DFT results

Calculations on the dilute limit of Cu doping in fcc Pd with r²SCAN (remark: it replaces Pd) yield an enthalpy of dissolution of the solute from its elemental form of -0.18 eV, a solution enthalpy at the solid solubility limit of 0.06 eV and a relaxation volume ΔV$_{rel}$ of -3.1 Å³ per solute atom.
Calculations on the dilute limit of Al doping in Ba$_2$ZrRuO$_6$ in #225 with r²SCAN (remark: it replaces Ru; with a chemical potential of -1.92 eV for the replaced atom) yield an enthalpy of dissolution of the solute from its elemental form of -6.97 eV.
Calculations on the dilute limit of Ba doping in SrCo$_2$Ge$_2$ in #139 with r²SCAN (remark: it replaces Sr; with a chemical potential of -1.39 eV for the replaced atom) yield an enthalpy of dissolution of the solute from its elemental form of -0.95 eV.
With r²SCAN, we obtain for the dilute limit of Cu doping in Sc$_3$SnC in #221 (remark: it replaces Sn; with a chemical potential of -2.75 eV for the replaced atom) an enthalpy of dissolution of the solute from its elemental form of -0.79 eV.
Calculations on a dilute O solute on C's site in Ti3AlC2 in P63/mmc with r²SCAN (remark: with a chemical potential of -1.88 eV for the replaced atom) yield an enthalpy of dissolution of the solute from its elemental form of -5.78 eV.
Calculations on the dilute limit of Al doping in SrRh$_2$Ga$_2$ in #70 with r²SCAN (remark: it replaces Ga; with a chemical potential of -1.39 eV for the replaced atom) yield an enthalpy of dissolution of the solute from its elemental form of -1.50 eV.
With r²SCAN, we obtain for a dilute Al solute in D024 TiPd3 in P63/mmc (remark: it replaces Ti; with a chemical potential of -2.16 eV for the replaced atom) an enthalpy of dissolution of the solute from its elemental form of -2.47 eV.
With r²SCAN, we obtain for the dilute limit of Mo doping in BaIn$_4$ in #139 (remark: it replaces In; with a chemical potential of -0.3 eV for the replaced atom) an enthalpy of dissolution of the solute from its elemental form of 2.18 eV.